According to LDA, As2Te2S [C2/m, #12] (remark: doubtful: it includes the strain energy of another functional's geometry) has an enthalpy of mixing ΔH_mix from the C2/m end members As2Te3 and As2S3 of 34.37 meV per atom.
According to LDA, ordered As2Te0.5S2.5 [Cm, #8] (remark: doubtful: it includes the strain energy of another functional's geometry) has an enthalpy of mixing ΔH_mix from the C2/m end members As2Te3 and As2S3 of 1.700 meV per atom.
According to r²SCAN+D4, ordered As2Te1.5S1.5 [Cm, #8] (remark: doubtful: it includes the strain energy of another functional's geometry) has an enthalpy of mixing ΔH_mix from the C2/m end members As2Te3 and As2S3 of 20.58 meV per atom.